First-principles data

r²SCAN gives tetragonal ZrTiIn$_{2}$ (P4/mmm, #123) a magnetization of 0.14 T and a degree of spin polarisation at the Fermi energy of 16 %. r²SCAN predicts that tetragonal Sc$_{4}$HfZn$_{5}$ (P4/mmm, #123) has a 3d orbital population per Sc atom (occupied states) of 2.1, an E$_{F}$-referenced center of mass of the occupied Sc 3d partial DOS of -1.59 eV, a 5d orbital population per Hf atom (occupied states) of 3.6, an E$_{F}$-referenced center of mass of the occupied Hf 5d partial DOS of -1.90 eV, a 3d orbital population per Zn atom (occupied states) of 9.9 and an E$_{F}$-referenced center of mass of the occupied Zn 3d partial DOS of -7.26 eV. r2SCAN+rVV10 gives C28H12F4N4O2S2 (P-1) a bulk-to-shear modulus ratio of 1.96, a longitudinal sound velocity v$_{L}$ of 3.73 km/s, a transverse sound velocity of 2.05 km/s, an average speed of sound of 2.29 km/s, a Debye temperature of 308 K and a minimum lattice contribution to the thermal conductivity of 0.89 W m-1 K-1. r²SCAN gives tetragonal SrAg$_{2}$Al$_{2}$ (I4/mmm, #139) an unscreened Drude plasma energy of 5.70 eV, a smallest principal value of unscreened ħω_p of 5.36 eV, a ħω of the lowest plasmon of 9.51 eV, a −ε′/ε″ (633 nm) of 0.93, an α$_{s}$ (opaque sample) of 28 % and a luminous transmittance of a 10 nm thick film of 37 %.